{"compound": "ThCr2Si2-type barium iron arsenide", "system": "(101) slab, 7.5 Å film", "method": "GGA-PBEsol", "surface energy per unit area [J m⁻²]": 1.06}
{"compound": "ZrTi3N4", "space_group": "I4/mmm", "system": "(100) slab, 8.6 Å film", "method": "HSE", "remark": "doubtful: it includes the strain energy of another functional's geometry", "surface energy per unit area [J m⁻²]": 1.38}
{"compound": "CoPd3Ni3", "space_group": "R3m", "system": "(11-20) slab, 6.5 Å film", "method": "GGA-PBEsol", "electron work function [eV]": 4.68}
{"compound": "ZrInSeS", "space_group": "R3m", "system": "(11-20) slab, 3.6 Å film", "method": "HSE", "remark": "doubtful: it includes the strain energy of another functional's geometry", "surface energy per unit area [J m⁻²]": 0.45}
{"compound": "InGaAs2", "space_group": "P-4m2", "system": "(100) surface, 6.2 Å film", "method": "HSE", "electron affinity (EA) [eV]": 4.45}
{"compound": "Ga3Al2N3P2", "space_group": "R3m", "system": "(11-20) slab, 5.1 Å film", "method": "r2SCAN+SOC", "computed band-gap energy [eV]": 1.17}
{"compound": "europium", "space_group": "P63/mmc", "method": "OFR2", "DOS within ~0.2 eV of EF [states/eV per atom]": 2.314, "average Fermi velocity [10⁵ m/s]": 1.962, "spin polarisation in the vicinity of the Fermi level [%]": 48.09, "maximum local spin moment [Bohr magnetons]": 6.507, "measured": "Eu (Im-3m): ordered moment = 5.9 μB (for Eu, average atomic moment, neutron diffraction)"}
{"compound": "Hf4ZrRh", "space_group": "P4/mmm", "system": "yttrium incorporated on the hafnium sublattice (YHf) (12-fold site), 25% Y", "method": "HSE", "DOS within ~0.4 eV of EF [states/eV per atom]": 0.974}
{"compound": "K2CN2", "space_group": "C2/m", "system": "(100) surface, 10.9 Å film", "method": "r²SCAN", "ionization potential (IP) [eV]": 3.36}
{"compound": "TiAl3-type Pd3In", "space_group": "I4/mmm", "system": "gold incorporated on the palladium sublattice (AuPd) (site 1 of 2), 1 in 24", "method": "GGA-PBEsol", "DOS within ~0.4 eV of EF [states/eV per atom]": 0.511}
{"compound": "Ti5NbC3", "space_group": "C2/m", "system": "silver incorporated on the titanium sublattice (AgTi) (site 2 of 4), 1 in 20", "method": "r2SCAN+SOC", "remark": "doubtful: it includes the strain energy of another functional's geometry", "substitution energy [eV]": 3.32}
{"compound": "AgTaCl6", "space_group": "R-3", "method": "r²SCAN", "lattice parameter along the a axis [Å]": 6.306, "c [Å]": 17.38}
{"compound": "Ba3Fe2SnO9", "space_group": "P4/mmm", "system": "neutral barium vacancy (VBa) (site 1 of 2), 30-atom cell", "method": "HSE", "remark": "doubtful", "spin polarisation in the vicinity of the Fermi level [%]": 52.61, "cell spin magnetic moment [Bohr magnetons]": 14}
{"compound": "WMoS3Se", "space_group": "P2/m", "system": "sheet, 2 layers", "method": "TM", "direction-averaged hole mass mh (harmonic mean) [m₀]": 1.616}
{"compound": "KHg2AlS4", "space_group": "I222", "system": "(001) surface, 12.7 Å film", "method": "HSE", "computed smallest direct gap [eV]": 2.963}
{"compound": "MgTaIr2", "space_group": "P4/mmm", "system": "neutral Mg-on-Ir antisite, 32-atom cell, from the pure elements", "method": "GGA-PBEsol", "energy of formation [eV]": 1.36}
{"compound": "rhombohedral BiAlO3", "system": "tantalum incorporated on the bismuth sublattice (TaBi), 1 in 8", "method": "HSE", "remark": "doubtful: it includes the strain energy of another functional's geometry", "substitution energy [eV]": -0.04}
{"compound": "Mg2CdSn3O6", "space_group": "Cm", "system": "neutral cadmium vacancy (VCd), 48-atom cell, from the pure elements", "method": "LDA", "remark": "doubtful: it includes the strain energy of another functional's geometry", "energy of formation [eV]": 4.26}
{"compound": "Ba2MgAg2", "space_group": "P4/mbm", "system": "aluminum incorporated on the magnesium sublattice (AlMg), 1 in 6", "method": "LDA", "DOS within ~0.4 eV of EF [states/eV per atom]": 0.662}
{"compound": "YAu2Al2", "space_group": "I4/mmm", "system": "(100) slab, 10.2 Å film", "method": "GGA-PBEsol", "remark": "doubtful", "DOS within ~0.2 eV of EF [states/eV per atom]": 0.588}
{"compound": "BaCuSb", "space_group": "P63/mmc", "system": "(11-20) slab, 9.1 Å film", "method": "N12", "ionization potential (IP) [eV]": 2.97}
{"compound": "Ba4Sr2Ca3", "space_group": "C2/m", "system": "(010) surface, 4.7 Å film", "method": "r²SCAN", "electron work function [eV]": 2.36}
{"compound": "CaNiIn2", "system": "(001)-oriented film, about 8 Å thick, with Cd for the outermost In", "method": "AM05", "electron work function [eV]": 3.44}
{"compound": "CdZn3Se2Te2", "space_group": "R3m", "system": "(11-20) slab, 6.3 Å film", "method": "HISS", "ionization potential (IP) [eV]": 6.25}